Computed values

In2Se in C2/m | r2SCAN+rVV10 | ωp 3.48 eV | root-mean-square Fermi velocity 6.52 ×10⁵ m/s | interconnect figure of merit ρλ 29.0 ×10⁻¹⁶ Ω m² | ωp,min 3.30 eV | largest intraband plasma frequency 3.74 eV | figure of merit ρλ along the optimal transport axis 24.9 ×10⁻¹⁶ Ω m²
Cu2AlS3 in Cc | r2SCAN | ωp 2.43 eV | root-mean-square Fermi velocity 2.72 ×10⁵ m/s | interconnect figure of merit ρλ 24.0 ×10⁻¹⁶ Ω m² | ωp,min 2.07 eV | largest intraband plasma frequency 2.88 eV | figure of merit ρλ along the optimal transport axis 16.8 ×10⁻¹⁶ Ω m²